Computed values

formula	space group	system	theory	remark	result	experiment
Zr3FeCu(100) slab	C2/m	7.8 Å film	DFT-LDA	-	density of electronic states g(E) within roughly 0.2 eV on either side of the Fermi level 1.145 states/eV per atom	-
Sc2Au4ZnGa	R-3m	-	GGA-PBEsol	-	single-crystal elastic constant C33 170.8 GPa; single-crystal elastic constant C44 14.23 GPa; Poisson's ratio (Voigt–Reuss–Hill average) 0.433; longitudinal wave speed cL in a polycrystal 3.491 km s⁻¹; S-wave velocity of the polycrystalline material 1.203 km s⁻¹; Debye temperature from elastic wave velocities 157.9 K	-
delta-WN	P-6m2	Ti substituting for W, 1 in 18	r²SCAN	-	density of electronic states g(E) within roughly 0.4 eV on either side of the Fermi level 0.481 states/eV per atom	-
CTAS (Ca3Al3Si2TaO14)	-	Ge on the Al site (Ge_{Al}), 1 in 9	r²SCAN	-	net spin magnetisation per cell 1 Bohr magnetons; largest local magnetic moment (spin contribution) 0.193 Bohr magnetons	-
hR24-tungsten triboride	-	Al on the B site (Al_{B}), 1 in 24	HSE	doubtful: it includes the strain energy of another functional's geometry	ΔE_sub 3.9 eV	-
PdFeOTe	P4/nmm	(101) surface, 3.5 Å film	PBEsol+SOC	-	calculated electronic band gap 0.0 eV	-
Ba2MgAu3Zn4	P-4m2	neutral Ba interstitial, 30-atom cell	DFT-LDA	-	density of electronic states g(E) within roughly 0.4 eV on either side of the Fermi level 0.512 states/eV per atom	-
Ti2W2AlC3	P6_3mc	-	GGA-PBEsol	-	density of electronic states g(E) within roughly 0.4 eV on either side of the Fermi level 0.281 states/eV per atom; G_Hill 172.2 GPa; Young's modulus (Voigt–Reuss–Hill average) 416.0 GPa; single-crystal elastic constant C11 484.6 GPa; single-crystal elastic constant C12 126.9 GPa; single-crystal elastic constant C13 131.8 GPa	-
ScZrAl	I4mm	Ta substituting for Zr, 1 in 9	GGA-PBEsol	-	density of electronic states g(E) within roughly 0.4 eV on either side of the Fermi level 0.866 states/eV per atom	-
rutile tin dioxide	-	Pd on the Sn site (Pd_{Sn}), 12.5% Pd	DD-RSH-CAM	-	calculated max. energy gap near EF 4.536 eV; calculated gap between the highest occupied and lowest unoccupied levels 4.536 eV	undoped SnO2 (P42/mnm): band gap 3.6 eV (0 K)
Sc2CuGa2(100) slab	P4/mbm	9.7 Å film	r²SCAN	-	density of electronic states g(E) within roughly 0.2 eV on either side of the Fermi level 0.720 states/eV per atom	-
CsNdS2	R-3m	-	GGA-PBEsol	-	density of electronic states g(E) within roughly 0.2 eV on either side of the Fermi level 1.543 states/eV per atom; mean Fermi speed 0.661 10⁵ m/s; spin polarization near the Fermi level 100 %; largest local magnetic moment (spin contribution) 2.909 Bohr magnetons	-
Ta10Nb3	P-1	neutral Ta vacancy (next to 8 Ta), 26-atom cell	HSE	-	density of electronic states g(E) within roughly 0.4 eV on either side of the Fermi level 0.992 states/eV per atom	-
Mg3BeC2	Pn-3m	-	RPA@r2SCAN	doubtful: the cell and its end members may not have kept one structure	Mg2C–Be2C mixing energy (Fm-3m endmembers as reference) 241.5 meV atom⁻¹	-
Cu3PS4	I-42m	-	RS-DDH	-	calculated max. energy gap near EF 1.998 eV; calculated gap between the highest occupied and lowest unoccupied levels 1.998 eV	-
Gd2Au2Sn	P4/mbm	-	LDA+U	-	density of electronic states g(E) within roughly 0.2 eV on either side of the Fermi level 0.479 states/eV per atom; spin polarization near the Fermi level 3.83 %; largest local magnetic moment (spin contribution) 6.939 Bohr magnetons	-
PdAu12In6	R-3	-	optB88-vdW	-	density of electronic states g(E) within roughly 0.4 eV on either side of the Fermi level 0.297 states/eV per atom	-
CaAuAs	P63mc	(11-20) surface, 6.6 Å film	TM	-	conduction band minimum below the vacuum level 3.3 eV	-
double perovskite La2FeCoO6	R-3	-	r²SCAN	-	calculated electronic band gap 1.2 eV	-
Li4NCl	C2/m	Pb on the Li site (Pb_{Li}) (6-fold site), under -1.5% of biaxial strain in the (10-10) plane (on the ordered crystal's own axes), 1 in 16	PBEsol+D3(BJ)	-	net spin magnetisation per cell 1 Bohr magnetons; largest local magnetic moment (spin contribution) 0.115 Bohr magnetons	-
Pd8Cd7AuBi2	C2	-	GGA-PBEsol	-	average distance from Au to its 12 nearest neighbors 2.928 Å; average distance from Cd to its 12 nearest neighbors 2.935 Å	-
La2Rh4AuAs3	P-4m2	-	GGA-PBEsol	doubtful: the average over energy may be far from the value at the Fermi level itself, and can even change the other way	density of electronic states g(E) within roughly 0.4 eV on either side of the Fermi level 0.591 states/eV per atom	-
Pd2NiAu	P4/mmm	-	PBEsol+DMFT	-	max. long-lived d moment (PM state) 0.792 Bohr magnetons; largest instantaneous d-shell moment m_inst 1.058 Bohr magnetons	-
Zn2Ge2P3Sb	C2	-	r²SCAN	-	calculated electronic band gap 1.0 eV	-